| formula | symmetry | system | method | calculated smallest direct gap [eV] |
|---|---|---|---|---|
| KLiTe | P4/nmm | - | PBEsol | 2.493 |
| TlYS2 | R-3m | on the lattice of KYS2 | HSE06@PBE | 3.035 |